Simulation summary

* Ga₂SeS, point defect S_Se (q = 0) in a sheet, 36-atom supercell: PBEsol geometric thickness (center to center of the outermost atoms) 4.731 Å, average nearest-neighbor outward relaxation at the defect site -0.025 Å, largest displacement of a host atom 0.034 Å